Computed values

Calculations on a Zn atom (bonded to 4 O; 3.81 Å from the defect) at interstitial H (charge +1; as a hydroxyl; nearest metals Ga at 2.5 Å, In at 2.7 Å, Zn at 3.0 Å, In at 3.2 Å and Ga at 3.6 Å) in amorphous InGaZnO4 (cooled at 270 K/ps) with HSE06 on r2SCAN geometries (remark: such values missed their lab check; a learned potential made the glass) yield a ⁶⁷Zn C_Q of -24.1 MHz.